Computed values

| compound | symmetry | theory | energy of formation [eV per atom] |
|---|---|---|---|
| KCuCm2Se4 | Cmcm | r2SCAN+rVV10 | -1.67 |
| Na3B6O10Cl | P2_12_12_1 | DFT (r2SCAN) | -2.51 |
| ThCu2Na2Se4 | C2/m | DFT (r2SCAN) | -1.22 |
| AlCr2V2 | C2/m | DFT (r2SCAN) | -0.07 |
| Hg2TlLiI6 | R-3 | r2SCAN+rVV10 | -0.57 |
| PbInNa | P4/nmm | DFT (r2SCAN) | -0.21 |
| RbCsCN2 | Cm | DFT (r2SCAN) | -0.55 |
| C16H18O2 | C2/c | r2SCAN+rVV10 | -0.14 |
| TbOAt | P4/nmm | r2SCAN+rVV10 | -2.94 |
| Nb3BaO7N | Cm | DFT (r2SCAN) | -2.74 |
| Ga2CdTeSe3 | P1 | r2SCAN+rVV10 | -0.65 |
| PtIrNbTi | Pmmm | DFT (r2SCAN) | -0.76 |